Simulation summary

| formula | case | theory | remark | initial-state Zn 1s binding-energy shift (relative to its element's mean in the defect-free film) [eV] | initial-state Zn 1s binding-energy shift (relative to the same atom without the defect) [eV] |
|---|---|---|---|---|---|
| amorphous In-Ga-Zn oxide (In:Ga:Zn = 1:3:6) | Zn atom (bonded to 4 O; 2.89 Å from the defect) at interstitial H (charge +1; as a hydroxyl; nearest metals Zn at 2.3 Å, Zn at 2.4 Å, Zn at 2.8 Å, Zn at 2.9 Å and In at 2.9 Å) | r²SCAN | not checked against measurements; a learned potential made the glass; without the cell's charged background, about 0.2 eV higher per unit of positive charge; with the core hole its sign may differ | 0.15 | 0.12 |
| amorphous GaZnO_x (Ga/Zn = 1/1) | Zn atom (bonded to 4 O; 3.18 Å from the defect) at interstitial H (charge +1; as a hydroxyl; nearest metals Ga at 2.4 Å, Zn at 2.6 Å, Zn at 2.9 Å, Ga at 3.2 Å and Zn at 3.2 Å) | r²SCAN | not checked against measurements; a learned potential made the glass; includes a lasting rearrangement of the glass; without the cell's charged background, about 0.2 eV higher per unit of positive charge; with the core hole its sign may differ | 0.29 | 0.25 |
| amorphous Ga-Zn oxide (Ga:Zn = 1:2) | Zn atom (bonded to 4 O; 3.85 Å from the defect) at an O vacancy holding two H (charge 0; as two H on metals; the missing O was bonded to 2 Ga and 1 Zn; nearest metals Zn at 1.7 Å, Ga at 2.3 Å, Ga at 2.3 Å, Zn at 3.4 Å and Ga at 3.4 Å) | r²SCAN | not checked against measurements; a learned potential made the glass; with the core hole its sign may differ | -0.21 | -0.04 |
| amorphous InZnO_x (In/Zn = 1/3) | Zn atom (bonded to 4 O; 3.69 Å from the defect) at an O vacancy (charge +2; the missing O was bonded to 1 In and 3 Zn; nearest metals Zn at 2.2 Å, Zn at 2.2 Å, In at 2.6 Å, Zn at 2.6 Å and Zn at 3.5 Å) | r²SCAN | not checked against measurements; a learned potential made the glass; without the cell's charged background, about 0.2 eV higher per unit of positive charge; with the core hole its sign may differ | -0.09 | -0.12 |